Computed values

formula & space group & system & functional & remark & oxygen adsorption energy ΔE_ads per adatom (referenced to ½ O2, negative if favorable, without zero-point correction) [eV] \\
\hline
MoSi2 & I4/mmm & free-standing 1.19 nm thick (101) film, 12 atomic layers, both faces Si-terminated and cut 0.99 Å above the next Mo layer, with 7.4 O atoms/nm² adsorbed in an ordered layer on the top face & r²SCAN & not checked against measurements & -3.26 \\